Simulation summary

1. HgCsGeSe3 (space group C2/m): r2SCAN+rVV10 E_f -0.65 eV per atom
2. Ca4Mn2O7 (space group Cmce): r2SCAN+U E_f -2.82 eV per atom